Simulation summary

At the PET-MAD-S 1.6 (machine-learned potential) level, Mo2Ru (space group P-3m1) (remark: without LO-TO splitting) shows a highest zone-center phonon frequency of 238 cm⁻¹. According to HSE06+D3(BJ), HgGaBr4 (space group P-1) has a mean electron effective mass of 1.01 electron masses. According to DFT (r2SCAN), In3AlP4 (space group R3m) has a lowest optical phonon at the zone centre (negative if imaginary) of 47.30 cm⁻¹. At the DFT-PBEsol level, K6Cu2IBr3 (space group C2) (remark: doubtful) shows a hole mass (harmonic mean over directions) of 2.047 m_e. According to MACE-MPA-0 (machine-learned potential), Sc3CoAl3Sn2 (space group P-62m) has a bulk modulus of 81 GPa. At the MACE-MPA-0 (machine-learned potential) level, NiAu2Zn (space group Pmmm) (remark: without LO-TO splitting) shows a highest zone-center phonon frequency of 173 cm⁻¹. At the DFT-PBEsol level, V2InN (space group R-3m) shows an elastic Debye temperature of 431.6 K. At the SCAN+rVV10 level, TiSn3C4 (space group R3m) shows a hole mass (harmonic mean over directions) of 0.439 m_e. According to PET-OMAD-S (machine-learned potential), In5Ga2As7 (space group R3m) has a shear modulus (Hill average) of 26.44 GPa, a Young's modulus (Hill average) of 68.15 GPa, an elastic constant C11 of 93.52 GPa, an elastic constant C12 of 34.42 GPa, an elastic constant C13 of 31.15 GPa and an elastic constant C33 of 104.0 GPa. According to hybrid DFT (HSE06), TiPdGe (space group F-43m) (-1.5% biaxial strain in the (110) plane) has a theoretical band gap of 0.91 eV. According to DFT-PBEsol, AuGeAs2 (space group C2/m) (+1.5% biaxial strain in the (010) plane, other dimensions held) has a lowest optical phonon at the zone centre (negative if imaginary) of 36.84 cm⁻¹. At the hybrid DFT (HSE06) level, TiPtCuAl (space group F-43m) (remark: doubtful: it includes the strain energy of another functional's geometry) shows a formation energy of -0.84 eV per atom. At the hybrid DFT (HSE06) level, K2NaLiZn2Se4 (space group C222) shows a theoretical smallest direct gap of 2.571 eV. At the rVV10 level, Zr3S4Se2 (space group P31m) shows a volume of 24.1 Å³ per atom. At the PET-OMat-S (machine-learned potential) level, Ga4As3Sb (space group P3m1) shows a volume of 25.4 Å³ per atom. According to hybrid DFT (HSE06), Cd3Zn2Se2Te3 (space group Imm2) has a theoretical band gap of 1.45 eV.